1. AlSb [F-43m], recoiling Al atom, bonded to 4 Sb, 144-atom cell at 0 K, kicked along [-1 1 0.2], 43° from pointing at a bonded neighbour, on a line that passes 0.6 Å from the Al atom 4.3 Å ahead, one trajectory after a recoil of 9.95 eV: r2SCAN molecular dynamics time of maximum potential energy 174.9 fs, PKA displacement at the potential energy maximum 5.29 Å, shortest Al-Al interatomic distance in the supercell during the trajectory 2.57 Å, d_min(Al–Sb) reached in the cell 2.10 Å, shortest Sb-Sb interatomic distance in the supercell during the trajectory 3.35 Å
2. amorphous-phase Ga2O3, O atom (neighbours Ga at 1.87 Å (which has 4 O), Ga at 1.88 Å (4 O), Ga at 1.91 Å (4 O); 2.2 Å from the defect) at an O vacancy holding one H (charge +1; as H on metal; the missing O was bonded to 3 Ga; nearest metals Ga at 2.0 Å, Ga at 2.0 Å, Ga at 2.2 Å, Ga at 3.1 Å and Ga at 3.3 Å): HSE06 ΔSCF on r2SCAN geometries (remark: not checked against measurements; a learned potential made the glass; without the cell's charged background, about 0.2 eV higher per unit of positive charge) E_B(O 1s) − ⟨E_B(O 1s, defect-free film)⟩ 0.90 eV
3. ordered Ga0.5Al0.5Sb [No. 115], Mg on the Al site (MgAl), ordered alloy, elemental reference states for all atomic chemical potentials: HSE06 hybrid DFT (remark: not checked against measurements) energy of defect formation with the Fermi level at the gap centre 0.19 eV, preferred defect charge q with the electron chemical potential at mid-gap -1 e, defect formation energy at the valence band maximum (q = -1) 0.74 eV
4. a-SiO2 with 4.1 F atoms/nm², etch step (*O)SiF3 + *Si-F → *O-*Si + SiF4(g), where the two that stay were already bonded before the step (SiF4 leaving, with a neighbour's F; once the site has reacted with 1 HF), Si site with initial Si-F bond lengths of 1.56, 1.57 and 1.57 Å and Si-O of 1.61 Å, cleavage of the 1.61 Å bond, 1.45 nm² surface cell: r2SCAN+rVV10 (remark: one patch of a glass that a learned potential made; one site of one small amorphous model; the surface is metastable, as it has a lower form) ZPE correction to ΔE to the separated products -0.07 eV
5. amorphous indium zinc oxide with an atomic In:Zn ratio of 5:1, O atom (bonded to 3 In; 2.52 Å from the defect) at interstitial H (charge -1; as H on metal; nearest metals In at 1.7 Å, In at 1.8 Å, In at 2.7 Å, Zn at 3.4 Å and Zn at 3.6 Å): r2SCAN meta-GGA (remark: such values missed their lab check; a learned potential made the glass; usually not the lowest form at this charge) ¹⁷O quadrupolar coupling constant C_Q 4.56 MHz, quadrupole asymmetry parameter η 0.81
6. wurtzite GaN [No. 186], As–Mg defect pair (AsN–MgGa), charge 0, spin 1/2, about C3v symmetry, nucleus: Ga with 4 N at 1.94 to 1.95 Å, 4.64 Å from the atom with the most spin, mean of 6 alike: r2SCAN on HSE06 geometries (remark: the isotropic part lacks core polarization; in a test radical the isotropic part was over 25% off the all-electron value) ⁶⁹Ga isotropic hyperfine coupling -5.72 MHz, axial hyperfine coupling constant b of ⁶⁹Ga (with A∥ = a + 2b) 0.88 MHz
7. amorphous InGa3Zn2O8 with an amorphous Al2O3 overlayer, In atom (bonded to 6 O at 2.06 to 2.41 Å; 2.3 Å from the defect's centre; 5.4 Å into the amorphous InGa3Zn2O8 from the other interface) at an O vacancy (charge 0; 6.5 Å into the amorphous InGa3Zn2O8 from the interface) in a stack: PBEsol ΔSCF on HSE06 geometries (remark: atoms' shifts narrowly missed their lab check; one small model of the interface) In 3d chemical shift relative to the same atom in the absence of the defect 0.07 eV, In 3d initial-state shift referenced to the same atom without the defect 0.29 eV, final-state relaxation contribution to the In 3d BE shift vs. the same atom with no defect -0.22 eV
8. SiH4 adsorbed on the Si-terminated (10-12) face of NbSi2 after preadsorption of 3.9 N(CH3)2 species per nm², slab cell with a surface area of 1.53 nm²: optB88-vdW//rev-vdW-DF2 (remark: the same calculation in rev-vdW-DF2 missed its lab check on clean surfaces; the layer rearranges into a higher form than its reference, and a lower one may exist; it may split as it lands) adsorption energy (negative values indicate binding) -0.15 eV
9. rutile O2Ti [No. 136], Al–F defect pair (AlTi–FO), charge +1, spin 1/2, about C1 symmetry, nucleus: Al with 5 O at 1.85 to 1.94 Å and 1 F at 1.92 Å, part of the defect, 1.94 Å from the atom with the most spin: DD-PBE0 on HSE06 geometries spin density integrated over the atom's Voronoi cell -0.006 electrons
10. Si diffusion along the Σ11 (332)[1-10] symmetric tilt grain boundary in bcc W: DFT (PBEsol) (remark: the same calculation in r2SCAN missed its lab check) diffusion activation energy along [1-10], including any defect formation 3.71 eV, diffusion activation energy along [11-3], including any defect formation 2.70 eV, minimum activation energy over directions, referenced to bulk diffusion -2.27 eV, difference between grain-boundary and bulk activation energies plus segregation energy (lowest-barrier direction) -3.36 eV
11. oxygen vacancy with an added hydrogen atom near the interface of orthorhombic HfO2(100) deposited on amorphous SiO2, 0.7 Å from interface 1, on the orthorhombic HfO2 side: r2SCAN meta-GGA (remark: one site in one model; the defect moves or rebonds away from this site; the passivant doesn't stay bonded at the defect; its depth differs with its charge; not checked against measurements) E_b(H) at constant q = +2 (vs. free H atom, E_b > 0 means bound) -0.03 eV, binding energy (positive if bound) relative to a free H atom (Fermi level at the VBM of orthorhombic HfO2) 4.87 eV, binding energy (positive if bound) relative to a free H atom (Fermi level at mid-gap of orthorhombic HfO2) 2.43 eV
12. Zr [P63/mmc], B trapped at a vacancy, B next to 6 Zr: PBEsol on rescaled r2SCAN geometries (remark: not checked against measurements; a site further from the vacancy may bind it more) E_b of interstitial B to the vacancy (no ZPE, E_b > 0 for attraction) -0.05 eV, E_b(B–vacancy) for interstitial B (positive = bound, incl. r²SCAN ZPE) -0.05 eV
13. homogeneous gas reaction in which InH2(CH3) and SiH4 swap ligands to yield InH3 and SiH3CH3: PBE0-D3(BJ)//ωB97X-D3(BJ) (remark: not checked against measurements) enthalpy change of the reaction at 298 K -21.8 kJ mol⁻¹
14. m-O2Zr, Ga–Ta defect pair (GaZr–TaZr), minimum-energy configuration at every charge state: HSE06 hybrid DFT (remark: the supercell may bias an open shell's anisotropy; its two charges lie on unlike sites or axes; not checked against measurements) ε(0/-1) − E_VBM at ΔV/V = -1.5% (hydrostatic) 4.896 eV, ε(0/-1) − E_VBM at ΔV/V = +1.5% (hydrostatic) 4.831 eV, defect level E(0/-1) − E_v, (001) biaxial strain of -2% 5.000 eV, defect level E(0/-1) − E_v, (001) biaxial strain of +2% 4.780 eV, (0/-1) charge transition level above the VBM at -1% strain under uniaxial stress along [100] 4.907 eV, (0/-1) charge transition level above the VBM at +1% strain under uniaxial stress along [100] 4.801 eV
15. germanium-doped GaSb (F-43m) with a dopant concentration of 2.7×10²⁰ atoms/cm³ (1.56% of the gallium replaced), periodically arranged neutral impurities, cell dimensions from r2SCAN+rVV10 for the undoped crystal, no spin-orbit interaction: r2SCAN meta-GGA (remark: not checked against measurements; the sampled k-points may miss some valleys) E_F − E_CBM of the pure host at equal electron concentration with a homogeneous compensating background charge 0.422 eV
16. RuTi [No. 221], Ni diffusion by exchange with a vacancy, substitutional on the Ru site, paired with V_Ru: r2SCAN meta-GGA (remark: not checked against measurements) E_b(solute–vacancy), with E_b > 0 for attraction 0.04 eV